First-principles data

With r²SCAN, we obtain for NaMoO3 in Pm-3m an rms Fermi velocity of 7.60 10⁵ m/s.